Computed values

With HSE06+D3, we obtain for H5NBr2 [Imm2] a volume of 16.2 Å³ per atom.
With PET-OMat-S (machine-learned potential), we obtain for Sn2Ge4Si3C3 [Cm] a volume of 18.4 Å³ per atom.